Calculated properties

Compound  Symmetry  Case  Method  Result
BeNa2F4  I-42m  -  DFT-PBEsol  minimum optical phonon frequency ω_min at the Γ point (imaginary modes negative) 72.60 cm^-1; average ε_∞ 1.789; n_avg (long-wavelength limit, mean over directions) 1.337; signed birefringence (n_ε − n_ω) -0.003
Ti3ZnLi2O8  P213  -  DFT-HSE06  theoretical smallest direct gap 4.943 eV
OsSn2  I4/mcm  +3% uniaxial strain along [100]  DFT-r2SCAN  volume 20.0 Å³ per atom
GaIn2Zr  I4/mmm  -  DFT-r2SCAN  formation energy -0.41 eV/atom